At the r2SCAN+rVV10 level, D88 Ti5Si3(10-10) deposited on α-W(110), fit 2 shows a work of separation per unit area of 4.85 J/m², a shortest film–substrate distance of 2.47 Å and a work function of Ti5Si3 minus that of W of -1.28 eV.
According to r2SCAN+rVV10, a CuAu(101)/Sb2O3(100) stack (remark: this method failed a lab check: a work of adhesion's change between two substrates) has an interface separation energy of 0.460 J/m², a work of adhesion (capped at twice the metal surface energy) of 0.459 J/m² and an equilibrium wetting angle θeq of 132 deg.
At the r2SCAN+rVV10 level, tetragonal TiAl3(001) deposited on orthorhombic La3TaO7(100) (remark: this method failed a lab check: work of separation) shows a work of separation per unit area of 1.43 J/m².
At the r2SCAN+rVV10 level, F-43m ZnSe(100) on P21/c NdS2(100) shows a work of separation per unit area of 0.921 J/m², a shortest film–substrate distance of 2.58 Å and a potential step due to the interface dipole of 0.262 eV.
At the r2SCAN+rVV10 level, orthorhombic GeAsSe(001) deposited on orthorhombic BiVO4(010) shows a work of separation per unit area of 0.357 J/m², a shortest film–substrate distance of 2.95 Å and a potential step due to the interface dipole of -0.394 eV.
At the r2SCAN+rVV10 level, pyrite CoS2(100) deposited on pyrite-type CuS2(100) shows a work of separation per unit area of 1.37 J/m², a shortest film–substrate distance of 2.27 Å and a work function of CoS2 minus that of CuS2 of -0.226 eV.
At the r2SCAN+rVV10 level, monoclinic As2Te3(201) deposited on cubic GaSb(110) shows a work of separation per unit area of 0.297 J/m², a shortest film–substrate distance of 2.73 Å and a potential step due to the interface dipole of -0.0784 eV.
At the r2SCAN+rVV10 level, cubic Mg2Ge(110) deposited on cubic AlSb(110) shows a work of separation per unit area of 1.59 J/m², a shortest film–substrate distance of 2.51 Å and a potential step due to the interface dipole of -0.582 eV.
At the r2SCAN+rVV10 level, cubic NbN(100) deposited on rutile IrO2(110) shows a work of separation per unit area of 3.55 J/m², a shortest film–substrate distance of 1.94 Å and a work function of NbN minus that of IrO2 of -2.92 eV.
At the r2SCAN+rVV10 level, rhombohedral NaScO2(10-14) deposited on cubic SrO(100) shows a work of separation per unit area of 0.493 J/m², a shortest film–substrate distance of 2.18 Å and a potential step due to the interface dipole of 0.649 eV.
At the r2SCAN+rVV10 level, TaSe2Cl2 (2L) (remark: this method failed a lab check: work of separation) shows a separation energy per unit area of 0.231 J/m².
According to r2SCAN+rVV10, hexagonal Ti(10-11) deposited on tetragonal AgAuF4(100) (remark: this method failed a lab check: work of separation) has a work of separation per unit area of 6.54 J/m².
According to r2SCAN+rVV10, monoclinic Ni3Sn4(001) deposited on cubic Sc4C3(110) (remark: this method failed a lab check: work of separation) has a work of separation per unit area of 2.21 J/m².
According to r2SCAN+rVV10, P-3m1 CaCd2P2(10-11) on Pmc21 ScAlN2(110) [wurtzite (10-10)] has a work of separation per unit area of 1.10 J/m², a shortest film–substrate distance of 2.22 Å and a potential step due to the interface dipole of 0.763 eV.
At the r2SCAN+rVV10 level, cubic InP(100) deposited on loellingite FeAs2(101) shows a work of separation per unit area of 1.97 J/m², a shortest film–substrate distance of 2.24 Å and a potential step due to the interface dipole of 0.747 eV.
According to r2SCAN+rVV10, Fm-3m Co(100) on Pm-3m LaMg(100) has a work of separation per unit area of 2.57 J/m², a shortest film–substrate distance of 2.65 Å and a work function of Co minus that of LaMg of 1.94 eV.
At the r2SCAN+rVV10 level, L12 HfIr3(100) deposited on 413 MAX phase AlTi4N3(0001) shows a work of separation per unit area of 6.42 J/m², a shortest film–substrate distance of 2.39 Å and a work function of HfIr3 minus that of AlTi4N3 of 0.301 eV.
At the r2SCAN+rVV10 level, cubic LaPd3(100) deposited on orthorhombic NbB(010), fit 2 shows a work of separation per unit area of 4.50 J/m², a shortest film–substrate distance of 2.45 Å and a work function of LaPd3 minus that of NbB of 0.714 eV.
According to r2SCAN+rVV10, Fm-3m Rh(100) on Pm-3m KZnF3(100) (remark: this method failed a lab check: work of separation) has a work of separation per unit area of 1.05 J/m².
According to r2SCAN+rVV10, cubic CoSi2(111) deposited on cubic CeO2(111) (remark: this method failed a lab check: work of separation) has a work of separation per unit area of 2.83 J/m².
According to r2SCAN+rVV10, fcc Pt(111) deposited on monoclinic Cu2SiS3(010) (remark: this method failed a lab check: work of separation) has a work of separation per unit area of 2.12 J/m².
At the r2SCAN+rVV10 level, Pm-3m YZn(110) on Fm-3m Cu(110), fit 2 shows a work of separation per unit area of 3.19 J/m², a shortest film–substrate distance of 2.49 Å and a work function of YZn minus that of Cu of -0.784 eV.
According to r2SCAN+rVV10, F-43m ZnTe(110) on R-3m RbHoSe2(10-14) has a work of separation per unit area of 0.393 J/m², a shortest film–substrate distance of 2.50 Å and a potential step due to the interface dipole of 1.05 eV.
At the r2SCAN+rVV10 level, fcc Pt(111) deposited on trigonal Pr2O2S(0001), fit 4 (remark: this method failed a lab check: work of separation) shows a work of separation per unit area of 1.32 J/m².